Computed values

zinc-blende CdTe(110) surface, 13.8-Å-thick slab by DFT (PBEsol) → surface energy γ 0.27 J/m^2
R-Nb₂O₅(110) surface (C2/m, monoclinic), 3.7-Å-thick slab by LAK (remark: doubtful: it includes the strain energy of another functional's geometry) → surface energy γ 0.63 J/m^2
IrNiSi₂(100) surface (Pmn2₁, orthorhombic), 7.0-Å-thick slab by DFT-LDA → surface energy γ 2.58 J/m^2
ordered Cd₀.₅Zn₀.₅Se(11-20) surface (P3m1, trigonal), 12.4-Å-thick slab by r²SCAN+D3(BJ)-ATM (remark: doubtful: it includes the strain energy of another functional's geometry) → surface energy γ 0.39 J/m^2
BaTeS₂(100) surface (P-42₁m, tetragonal), 10.8-Å-thick slab by MACE-MPA-0+D3(BJ) (machine-learned potential) → surface energy γ 0.54 J/m^2
CrVP2 (Imm2), (010) surface, 7.9 Å film by WC (remark: doubtful: it includes the strain energy of another functional's geometry) → surface energy γ 2.87 J/m^2
B2 FeCo(110) surface, 9.9-Å-thick slab by DFT (PBEsol) → surface energy γ 2.66 J/m^2
ε-TaN(10-10) surface (P-62m, hexagonal), 16.5-Å-thick slab by DFT (PBE) (remark: doubtful: it includes the strain energy of another functional's geometry) → surface energy γ 2.87 J/m^2
ordered GaP₀.₂₅As₀.₇₅(11-20) surface (R3m, rhombohedral), 6.0-Å-thick slab by DFT (PBEsol) (remark: doubtful: it includes the strain energy of another functional's geometry) → surface energy γ 0.78 J/m^2
Mg3Au (P63/mmc), (0001) surface, 4.3 Å film by DFT (PBE) → surface energy γ 0.82 J/m^2
γ-TiCu(001) surface, 17.5-Å-thick slab by DFT (PBE) (remark: doubtful: it includes the strain energy of another functional's geometry) → surface energy γ 2.50 J/m^2
Ga₅P₂As₂Sb(100) surface (I-4m2, tetragonal), 6.0-Å-thick slab by DFT (PBE) (remark: doubtful: it includes the strain energy of another functional's geometry) → surface energy γ 0.60 J/m^2
NaLiAl₂S₄(11-20) surface (P3m1, trigonal), 3.8-Å-thick slab by DFT (PBE) → surface energy γ 0.01 J/m^2
TiNbGa₂(110) surface (Pmmm, orthorhombic), 4.5-Å-thick slab by DFT-LDA → surface energy γ 1.85 J/m^2
CaC2-I (I4/mmm), (110) surface, 8.1 Å film by LAK (remark: doubtful: it includes the strain energy of another functional's geometry) → surface energy γ 0.47 J/m^2
IrPtGeSi(100) surface (Pmn2₁, orthorhombic), 3.6-Å-thick slab by PET-MAD-S 1.6 (machine-learned potential) → surface energy γ 1.17 J/m^2
NaMnP(100) surface (P4/nmm, tetragonal), 3.8-Å-thick slab by SevenNet-l3i5 (machine-learned potential) → surface energy γ 0.86 J/m^2
TaRu₃(111) surface (Pm-3m, cubic), 8.9-Å-thick slab by WC (remark: doubtful: it includes the strain energy of another functional's geometry) → surface energy γ 2.58 J/m^2
Ni₂ZnCu(110) surface (Fm-3m, cubic), 6.0-Å-thick slab by DFT (PBE) (remark: doubtful: it includes the strain energy of another functional's geometry) → surface energy γ 1.66 J/m^2
InGaPSb(11-20) surface (R3m, rhombohedral), 4.3-Å-thick slab by r²SCAN+SOC (remark: doubtful: it includes the strain energy of another functional's geometry) → surface energy γ 0.30 J/m^2
LaIrP(110) surface (I4₁md, tetragonal), 8.7-Å-thick slab by DFT (PBEsol) → surface energy γ 1.23 J/m^2
FeCo₄(001) surface (Immm, orthorhombic), 12.6-Å-thick slab by MEAM (force field) → surface energy γ 2.06 J/m^2
orthorhombic NiGe(100) surface, 5.4-Å-thick slab by DFT (PBE) → surface energy γ 1.54 J/m^2
Ga2AlSbAs2 (I-4m2), (100) surface, 8.2 Å film by r2SCAN meta-GGA → surface energy γ 0.67 J/m^2
lacunar spinel Mo₄GaSe₈(001) surface, 15.2-Å-thick slab by SevenNet-l3i5 (machine-learned potential) → surface energy γ 0.24 J/m^2
CsRbFCl(110) surface (P4mm, tetragonal), 6.3-Å-thick slab by SevenNet-l3i5+D3(BJ) (machine-learned potential) → surface energy γ 0.17 J/m^2
Pd₃B(001) surface (Pnma, orthorhombic), 7.2-Å-thick slab by r²SCAN+rVV10 (remark: doubtful: it includes the strain energy of another functional's geometry) → surface energy γ 1.81 J/m^2
GaAlAs2 (Pmn21), (100) surface, 10.1 Å film by DFT (PBE) → surface energy γ 0.64 J/m^2
merenskyite (PdTe₂), (11-20) surface, 10.1-Å-thick slab by PET-MAD-S 1.6 (machine-learned potential) → surface energy γ 0.60 J/m^2
TiNiGe(001) surface (Pnma, orthorhombic), 10.6-Å-thick slab by DFT (PBEsol) → surface energy γ 2.63 J/m^2
B20 OsSi(001) surface, 4.8-Å-thick slab by PET-MAD-S 1.6 (machine-learned potential) → surface energy γ 2.83 J/m^2
AgCuIn₄(100) surface (I422, tetragonal), 13.5-Å-thick slab by DFT (PBE) (remark: doubtful: it includes the strain energy of another functional's geometry) → surface energy γ 0.60 J/m^2